DFT results

According to BEEF-vdW on rescaled rev-vdW-DF2 geometries, a single Si_Al defect in the first atomic layer of RhAl(110) (Al/Rh termination) (remark: the same calculation in rev-vdW-DF2 missed its lab check on pure metals) has an energy to replace one aluminum atom with silicon using the elemental solids as reservoirs of 0.33 eV and a segregation energy ΔE_seg referenced to a like site 4.3 Å beneath the surface (negative values favour this site) of -0.47 eV. At the r²SCAN+rVV10 on rescaled rev-vdW-DF2 geometries level, Sb_Ir in IrAl(110) (Al/Ir-terminated, site depth 4.4 Å) (remark: the same calculation in rev-vdW-DF2 missed its lab check on pure metals) shows a substitution energy of Sb for Ir (Sb referenced to gas-phase SbH₃ minus 3/2 H₂, Ir to solid Ir) of 3.81 eV. At the RPBE on rescaled rev-vdW-DF2 geometries level, Pt_Si in NiSi(010) (Ni/Si-terminated, site depth 3.3 Å) (c > a > b cell setting) (remark: the same calculation in rev-vdW-DF2 missed its lab check on pure metals) shows an energy to replace one silicon atom with platinum using the elemental solids as reservoirs of 0.80 eV and a segregation energy ΔE_seg referenced to a like site 5.0 Å beneath the surface (negative values favour this site) of -0.58 eV. According to rev-vdW-DF2, a single C_Co defect in the first atomic layer of CoSi₂(110) (Co/Si termination) (remark: this method missed its lab check on pure metals) has a substitution energy with C referenced to gas-phase CH₄ minus 2 H₂ and Co to ferromagnetic bulk Co of 3.07 eV and a segregation energy ΔE_seg referenced to a like site 3.8 Å beneath the surface (negative values favour this site) of -1.07 eV. At the rev-vdW-DF2 level, W in place of one Rh atom 1.2 Å below the Rh(110) surface (remark: this method missed its lab check on pure metals) shows an energy to replace one rhodium atom with tungsten using the elemental solids as reservoirs of -1.29 eV and a segregation energy ΔE_seg referenced to a like site 5.2 Å beneath the surface (negative values favour this site) of -0.19 eV. At the RPBE on rescaled rev-vdW-DF2 geometries level, O in place of one Ir atom 4.6 Å below the stepped Ir(211) surface (O relaxes off the site) (remark: the same calculation in rev-vdW-DF2 missed its lab check on pure metals) shows an E_f(O_Ir) referenced to H₂O(g) − H₂(g) and solid Ir of 4.40 eV. At the r²SCAN+rVV10 on rescaled rev-vdW-DF2 geometries level, a single S dopant replacing a host atom 3.7 Å under the Cu(110) surface (remark: the same calculation in rev-vdW-DF2 missed its lab check on pure metals) shows an E_f(S_Cu) referenced to H₂S(g) − H₂(g) and solid Cu of 0.77 eV. According to BEEF-vdW on rescaled rev-vdW-DF2 geometries, Cl_Ni in NiAl(110) (Al/Ni-terminated, site depth 2.1 Å) (remark: the same calculation in rev-vdW-DF2 missed its lab check on pure metals) has a formation energy of substitutional Cl on the Ni site, with μ_Cl from gas-phase HCl − ½ H₂ and μ_Ni from ferromagnetic bulk Ni of 3.80 eV and a segregation energy ΔE_seg referenced to a like site 4.2 Å beneath the surface (negative values favour this site) of -0.57 eV.